Simulation summary

PdNiGe (P63/mmc) by r²SCAN+rVV10 -> density of electronic states g(E) within roughly 0.2 eV on either side of the Fermi level 0.572 states/eV per atom